Calculated properties

With DFT-r2SCAN, we obtain for AgGa6Al12 (R-3, no. 148) a nearest-neighbour Ga–Al distance of 2.64 angstrom and a nearest-neighbour Ag–Al distance of 2.76 angstrom. With DFT-r2SCAN, we obtain for SrB2O4 (Cccm) a nearest-neighbour B–O distance of 1.47 angstrom and a nearest-neighbour Sr–O distance of 2.61 angstrom.